[rev-vdW-DF2] decomposition of adsorbed Ru(CH3C(CH2)C(CH2)CH2) to an adsorbed Ru atom and adsorbed CH3C(CH2)C(CH2)CH2 on the Al-terminated (100) surface of RuAl (remark: this method puts whole depositions too far uphill): reaction energy relative to isolated adsorbed species, without coadsorbate interactions = 0.57 eV